First-principles data

DFT (LDA) run on Mn6Si (R-3m, #166) finished: average volume per atom = 10.3 Å^3/atom
DFT (r2SCAN) run on MnGe4Se5 (I4, #79) (remark: not the ground state) finished: m_h* (harmonic average over directions) = 0.215 mₑ, elastic modulus C11 = 107.3 GPa, elastic modulus C12 = 9.02 GPa, elastic modulus C13 = -2.91 GPa, elastic modulus C33 = 72.58 GPa, elastic modulus C44 = -308.1 GPa
TPSS run on LiP3O8 (C2/m, #12) finished: formation enthalpy = -2.05 eV/atom
DFT-PBEsol run on Al4Cu2Ag (R-3m, #166), under 8 GPa pressure finished: electronic DOS in a window of about ±0.2 eV centered on the Fermi energy = 0.274 states/eV per atom
r²SCAN+D3(BJ) run on InHgTeI (P3m1, #156), (0001) plane strained biaxially by +1.6%, remaining dimensions unchanged finished: theoretical E_g (direct) = 0.933 eV
rev-vdW-DF2 run on Sn3Nb2SSe9 (P3m1, #156) finished: average volume per atom = 24.0 Å^3/atom
SevenNet-0 (machine-learned potential) run on ordered Ta0.5Nb0.5Pt7 (P-1, #2) finished: formation enthalpy = -0.39 eV/atom
hybrid DFT (HSE06) run on In6N5As (P31m), -1.6% uniaxial strain along [11-20] finished: theoretical E_g (direct) = 0.303 eV